- wurtzite MgO in P63mc, at 6 GPa: HSE06@PBE computed Eg 5.25 eV; vs experiment: MgO (phase not stated) at ambient pressure: band gap = 7.8 eV (bulk value, approximate)
- zinc-blende GaSb in #216, biaxial ε∥ = -3%, (111) plane: CHGNet 0.3.0+D3(BJ) (machine-learned potential) volume per atom 27.8 Å³/atom
- Au2 I1 S3 in #166: SevenNet-l3i5 (machine-learned potential) C44 4.77 GPa
- In2 Te5 in #87: DFT-PBEsol C13 8.80 GPa, C33 54.34 GPa, C44 12.28 GPa, Poisson's ratio (Voigt–Reuss–Hill average) 0.197, isotropic aggregate VP 2.563 km s⁻¹, transverse elastic wave velocity in the polycrystal 1.575 km s⁻¹
- Ge1 Ru3 in #221, keeping the Fe3Ge lattice: DFT-PBEsol density of states within about 0.2 eV of the Fermi energy 1.380 states/eV per atom, mean Fermi velocity ⟨vF⟩ 3.107 10⁵ m/s
- Ba1 Ca1 O4 V1 in #107, (100)-plane biaxial strain: +3%, cell clamped out of plane: DFT-PBEsol magnetic moment 0.11 μB per atom
- Ba3 Hf1 O9 Pb2 in #123, under 3 GPa pressure: PET-OMat-S (machine-learned potential) volume per atom 15.5 Å³/atom
- Mo1 Na2 O4 V1 in #12, biaxial ε∥ = +1.5%, (010) plane: DFT-PBEsol (remark: doubtful) cell parameter a 11.62 Å, lattice parameter b 2.853 Å, lattice parameter c 5.046 Å, ρ 5.151 g/cm3, mean nearest-neighbor separation 2.120 Å, shortest Mo–neighbor distance in the first coordination shell 2.098 Å